{"compound": "ε-Cu3Sb (100)", "system": "8.6 Å slab", "method": "GGA-PBE", "mean nearest-neighbour distance [Å]": 2.591, "slab thickness d between the centres of the outermost atoms [Å]": 6.734, "shortest interatomic distance d_min [Å]": 2.534}
{"compound": "NbSnS4 (niobium tin sulfide)", "space_group": "#10", "system": "isolated sheet, 1-layer-thick film", "method": "PBE+D3(BJ)", "mean nearest-neighbour distance [Å]": 2.500, "geometric thickness (center to center of the outermost atoms) [Å]": 2.916, "lattice parameter along the a axis [Å]": 3.505, "b [Å]": 6.441}
{"compound": "ScAuGe (scandium gold germanide)", "space_group": "#216", "system": "(110) face, 6.7 Å slab", "method": "GGA-PBE", "mean nearest-neighbour distance [Å]": 2.710, "slab thickness d between the centres of the outermost atoms [Å]": 5.380, "shortest interatomic distance d_min [Å]": 2.594}
{"compound": "MnP-type GePd (010)", "system": "3.5 Å slab", "method": "r²SCAN", "mean nearest-neighbour distance [Å]": 2.517, "slab thickness d between the centres of the outermost atoms [Å]": 2.658, "shortest interatomic distance d_min [Å]": 2.517}
{"compound": "TiCoSi4 (titanium cobalt silicide)", "space_group": "#38", "system": "(010) face, 3.5 Å slab", "method": "r²SCAN", "mean nearest-neighbour distance [Å]": 2.335, "slab thickness d between the centres of the outermost atoms [Å]": 3.878, "shortest interatomic distance d_min [Å]": 2.158}
{"compound": "2H-CuGaO2 (11-20)", "space_group": "#194", "system": "4.5 Å slab", "method": "GGA-PBE", "mean nearest-neighbour distance [Å]": 1.852, "slab thickness d between the centres of the outermost atoms [Å]": 3.109, "shortest interatomic distance d_min [Å]": 1.832}
{"compound": "Pd-Ni-Sn compound PdNiSn2", "space_group": "#31", "system": "(100) face, 5.8 Å slab", "method": "GGA-PBEsol", "mean nearest-neighbour distance [Å]": 2.557, "slab thickness d between the centres of the outermost atoms [Å]": 3.858, "shortest interatomic distance d_min [Å]": 2.479}
{"compound": "AgSe (silver selenide)", "space_group": "#216", "system": "(110) face, 4.2 Å slab", "method": "GGA-PBE", "mean nearest-neighbour distance [Å]": 2.487, "slab thickness d between the centres of the outermost atoms [Å]": 2.469, "shortest interatomic distance d_min [Å]": 2.487}
{"compound": "CrB-type NiZr (110)", "system": "12.5 Å slab", "method": "GGA-PBE", "mean nearest-neighbour distance [Å]": 2.608, "slab thickness d between the centres of the outermost atoms [Å]": 11.26, "shortest interatomic distance d_min [Å]": 2.545}
{"compound": "cubic ClCsO4 (110)", "system": "5.7 Å slab", "method": "GGA-PBE", "remark": "doubtful: the cells may differ in a second way, such as a distortion that only some of them made, so their differences needn't come from the stated change", "mean nearest-neighbour distance [Å]": 1.748, "slab thickness d between the centres of the outermost atoms [Å]": 4.832}
{"compound": "Ruddlesden-Popper Ba2O4Pb (001)", "system": "13.3 Å slab", "method": "GGA-PBEsol", "mean nearest-neighbour distance [Å]": 2.300, "slab thickness d between the centres of the outermost atoms [Å]": 10.87, "shortest interatomic distance d_min [Å]": 2.120}
{"compound": "Ge2Si2TiZr (100)", "space_group": "#5", "system": "10.9 Å slab", "method": "GGA-PBEsol", "mean nearest-neighbour distance [Å]": 2.578, "slab thickness d between the centres of the outermost atoms [Å]": 8.882, "shortest interatomic distance d_min [Å]": 2.531}